Calculated properties

N_O point defect close to the interface of amorphous HfO$_{2}$ on amorphous InGaZn$_{4}$O$_{7}$ (d = 2.9 Å from interface 2 into a-InGaZn$_{4}$O$_{7}$, first shell 1 Ga / 3 Zn) was studied in TASK (remark: one site in one model; the glass itself may hold the carrier; includes a wider rearrangement of the stack; not converged with the cell's size; its depth differs with its charge; the same calculation in HSE06 missed its lab check), where its (+5/+4) charge transition level above the VBM of amorphous InGaZn$_{4}$O$_{7}$ equals 0.11 eV, its (+4/+3) charge transition level above the VBM of amorphous InGaZn$_{4}$O$_{7}$ equals 1.31 eV and its (+3/-1) charge transition level above the VBM of amorphous InGaZn$_{4}$O$_{7}$ equals 1.27 eV.

N on O's site near the interface of amorphous Al2O3 on amorphous InGaZn4O7 (2.2 Å into the amorphous InGaZn4O7 from interface 1) was studied in r2SCAN (remark: one site in one model; a metastable level in HSE06; the glass itself may hold the carrier; the same calculation in HSE06 missed its lab check), where its (+1/0) charge transition level above the VBM of amorphous InGaZn$_{4}$O$_{7}$ equals 0.07 eV.